Calculated properties

PET-MAD-S 1.6+D3(BJ) (machine-learned potential) run on rhombohedral Au1 Cu1 F6 (R-3) finished: formation energy = -1.32 eV per atom
MS-PBEl run on orthorhombic Cd3 Pb1 Se2 Te2 (Amm2), (010) surface, t_film = 5.0 Å (remark: doubtful: it includes the strain energy of another functional's geometry) finished: surface energy = 0.24 J/m²
GGA-PBEsol run on V5FeC2 (Pmn21) finished: theoretical band gap = 0.00 eV
r²SCAN+D3(BJ)-ATM run on hexagonal C2 S1 Si1 Ti4 (P-6m2) finished: volume = 12.6 Å³ per atom
GGA-PBEsol run on hexagonal Al3 Pt1 Ti2 (P6_3/mmc), (10-10) surface, t_film = 4.5 Å finished: density of states within about 0.2 eV of the Fermi level = 1.066 states/eV per atom, spin polarisation near the Fermi level = 11.35 %, largest spin moment on one atom = 0.624 μB
r²SCAN+D3(BJ)-ATM run on Zn4S3Se (Cm), neutral S vacancy (site 5 of 6), 32-atom cell finished: theoretical widest gap near the Fermi level = 1.892 eV, theoretical gap between filled and empty levels = 1.892 eV
r²SCAN run on tetragonal Al3 Au4 La2 Si1 (P-4m2), neutral vacant gold site (site 1 of 3), periodic cell with 30 atoms finished: density of states within about 0.4 eV of the Fermi level = 0.472 states/eV per atom
HSE run on tetragonal Nb4 Ru1 Ta5 (P4/mmm), (101) surface, t_film = 9.5 Å finished: work function = 3.47 eV